Computed values

PF5 (P63/mmc) was studied in r2SCAN+rVV10, where its atomic volume equals 12.5 Å3/atom.